DFT results

We ran DFT (r2SCAN) on NaPdS2O8 (space group #12) and found that its energy separation to the next valence band of the same spin is 0.31 eV.
When Ni2CaGe2 (space group #139) is calculated with DFT (r2SCAN), the optical absorption per unit volume of a small spherical particle in water between 400 and 700 nm is 22 μm²/μm³ and the optical absorption per unit volume of a small spherical particle in water between 700 and 1350 nm is 8.7 μm²/μm³.
We ran hybrid DFT (HSE06) on Sr3Fe2(SeO3)6 (space group R-3c) and found that its theoretical energy gap is 3.5 eV.
When SnScAgS3 (space group #62) is calculated with DFT (r2SCAN), the energy separation between the two highest valence bands is 0.03 eV.
We ran DFT (r2SCAN) on Ga4Pd2Mg3 (space group #12) and found that its single-crystal elastic constant C11 is 133 GPa, its single-crystal elastic constant C12 is 58.1 GPa, its single-crystal elastic constant C13 is 71.1 GPa, its single-crystal elastic constant C22 is 151 GPa, its single-crystal elastic constant C23 is 75.8 GPa and its single-crystal elastic constant C33 is 106 GPa.
We ran DFT (r2SCAN) on RhCoSc2 (space group #225) and found that its ⟨V_Bader⟩(Sc) is 10.4 Å3, its ⟨V_Bader⟩(Co) is 18.8 Å3 and its ⟨V_Bader⟩(Rh) is 24.9 Å3.
When Sn5Ag3Ca6 (space group #8) is calculated with DFT (r2SCAN) (remark: metallic, and in good metals electrons carry most of the heat), the ratio of bulk to shear moduli (K/G) is 1.90, the compressional wave velocity is 3.98 km s⁻¹, the transverse speed of sound is 2.21 km s⁻¹, the average acoustic velocity is 2.47 km s⁻¹, the Debye temperature (ΘD) is 243 K and the κ_min is 0.51 W m⁻¹ K⁻¹.
We ran DFT (r2SCAN) on Ga6CoBa (space group #123) and found that its d ln M/d ln V is 1.25 and its bulk modulus under hydrostatic loading is 66.2 GPa.
We ran r2SCAN+U shifted to the HSE06 gap on FeNa2F5 (space group #15) and found that its RI (long-wavelength limit) is 1.43, its high-frequency dielectric constant is 2.03, its real part of the complex refractive index at 589 nm is 1.44, its long-wavelength birefringence is 0.029, its Δn(589 nm) is 0.031 and its Abbe's number is 46.
We ran DFT (r2SCAN) on MgCoNiGa (space group F-43m) and found that its optical absorption per unit volume of a small spherical particle in water between 400 and 700 nm is 22 μm²/μm³ and its optical absorption per unit volume of a small spherical particle in water between 700 and 1350 nm is 5.0 μm²/μm³.
We ran DFT (r2SCAN) on Sn5Au6Sr3 (space group #59) and found that its mean net atomic charge of Sr from Bader analysis is 1.42 e, its mean net atomic charge of Au from Bader analysis is -0.86 e and its mean net atomic charge of Sn from Bader analysis is 0.18 e.
We ran DFT (r2SCAN) on Zn2Cu9Y3 (space group #71) and found that its reflectance (λ = 450 nm) is 57 %, its reflectance (λ = 550 nm) is 61 %, its reflectance (λ = 633 nm) is 67 % and its reflectance (λ = 650 nm) is 68 %.
We ran DFT (r2SCAN) on BaAl3 (space group P63/mmc) and found that its barium electric field gradient (Vzz) is -2.62 ×10²¹ V/m², its Ba quadrupolar asymmetry parameter ηQ is 0.00, its absolute value of eQV_zz/h at the barium nucleus is 15.0 MHz, its highest Ba NQR frequency is 7.48 MHz, its aluminum electric field gradient (Vzz) is 0.47 ×10²¹ V/m² and its Al quadrupolar asymmetry parameter ηQ is 0.42.
We ran DFT (r2SCAN) on CoFe2Cr (space group #123) and found that its mean net atomic charge of Cr from Bader analysis is 0.60 e, its mean net atomic charge of Fe from Bader analysis is -0.08 e and its mean net atomic charge of Co from Bader analysis is -0.44 e.
When PuTl2O4 (space group #12) is calculated with r2SCAN+U, the Pu spin moment magnitude (with SOC) is 1.64 μ_B.
We ran r2SCAN+rVV10 on Bi2PdLa (space group #129) and found that its reflectance (λ = 450 nm) is 45 %, its reflectance (λ = 550 nm) is 47 %, its reflectance (λ = 633 nm) is 45 % and its reflectance (λ = 650 nm) is 45 %.